{"compound": "YAgS₂", "space_group": "C2/m", "method": "MVS", "directional harmonic mean hole mass ⟨1/m_h*⟩⁻¹ [m0]": 0.515}
{"compound": "La₄Ag₃Zn", "space_group": "P4/mmm", "system": "at a pressure of 8 GPa", "method": "PET-OMat-S (machine-learned potential)", "atomic volume [Å³ per atom]": 24.3}
{"compound": "Na₂MgSiSe₄", "space_group": "I4̄2m", "method": "MACE-MPA-0 (machine-learned potential)", "lowest zone-centre optic mode frequency (negative when imaginary) [cm^-1]": 29.52}
{"compound": "Y₃PdAl₃Ge₂", "space_group": "P6̄2m", "method": "DFT (r2SCAN)", "atomic volume [Å³ per atom]": 19.8}
{"compound": "MgB₂O₄", "space_group": "Cccm", "method": "DFT (r2SCAN)", "D_calc [g cm⁻³]": 3.194, "average distance from each atom to its closest neighbor [angstrom]": 1.579, "cell length a [angstrom]": 4.036, "cell length b [angstrom]": 7.525, "c-axis length [angstrom]": 7.525, "⟨d⟩ from the Mg site to its 8 NNs [angstrom]": 2.270}
{"compound": "CuZrGe", "space_group": "I4/mmm", "method": "DFT-PBEsol", "DOS near E_F (about ±0.2 eV) [states/eV per atom]": 0.308, "modulus of rigidity (Hill average) [GPa]": 87.46, "Hill Young's modulus E_H [GPa]": 218.8, "elastic constant C11 [GPa]": 243.2, "elastic constant C12 [GPa]": 116.3, "elastic constant C13 [GPa]": 77.89}
{"compound": "InGaAlPTe₃", "space_group": "Cm", "method": "hybrid DFT (HSE06)", "calculated E_g [eV]": 0.86}
{"compound": "InAl₂NAs₂", "space_group": "I4̄m2", "system": "biaxially strained by +1% in the (001) plane", "method": "DFT (r2SCAN)", "remark": "without LO-TO splitting", "highest-frequency Γ mode without LO–TO splitting [cm^-1]": 454}
{"compound": "LaAg4", "space_group": "I4/mmm", "method": "hybrid DFT (HSE06)", "DOS near E_F (about ±0.2 eV) [states/eV per atom]": 0.394}
{"compound": "La₃SbBiAs", "space_group": "C2/c", "method": "DFT (LDA)", "atomic volume [Å³ per atom]": 31.8}
{"compound": "MgPb₃O₄", "space_group": "P4̄3m", "method": "DFT-PBEsol", "directional harmonic mean hole mass ⟨1/m_h*⟩⁻¹ [m0]": 1.006}
{"compound": "CuAu3Ag8", "space_group": "C2/m", "method": "MACE-MPA-0 (machine-learned potential)", "modulus of rigidity (Hill average) [GPa]": 26.04, "Hill Young's modulus E_H [GPa]": 71.56, "highest zone-center phonon frequency of the computed cell [cm^-1]": 155.5, "Poisson's ratio (Hill)": 0.374, "polycrystalline longitudinal elastic wave velocity v_l [km/s]": 3.287, "transverse sound velocity v_t of the polycrystalline aggregate [km/s]": 1.475}
{"compound": "CaRhSi5", "space_group": "P4/mmm", "method": "DFT (r2SCAN)", "atomic volume [Å³ per atom]": 16.7}
{"compound": "HfPdNi2Ge2", "space_group": "P4mm", "method": "DFT-PBEsol", "elastic constant C33 [GPa]": 244.5, "elastic constant C44 [GPa]": 20.41, "unscreened plasma energy averaged over polarisation directions [eV]": 3.332, "in-plane Drude plasma frequency [eV]": 3.591, "ρ_0λ averaged over transport directions [10⁻¹⁶ Ω m²]": 11.47, "resistivity–mean free path product in the basal plane [10⁻¹⁶ Ω m²]": 10.10}
{"compound": "SrRu₂BGe₂", "space_group": "P4/mmm", "method": "DFT (r2SCAN)", "atomic volume [Å³ per atom]": 16.5}
{"compound": "cubic Na₃Sb", "system": "biaxially strained by +0.75% in the (001) plane", "method": "PBEsol on HSE06 bands + spin-orbit coupling", "one-third of the trace of the electron mobility tensor at 300 K [cm²/(V s)]": 780.9, "electron mobility at 300 K averaged over directions in the strained plane [cm²/(V s)]": 776.8, "out-of-plane electron mobility at 300 K under in-plane strain [cm²/(V s)]": 789.0, "directionally averaged hole mobility at 300 K [cm²/(V s)]": 22.83, "in-plane averaged hole mobility μ_h (strained plane, T = 300 K) [cm²/(V s)]": 22.78, "hole mobility μ_h normal to the plane of strain at 300 K [cm²/(V s)]": 22.91}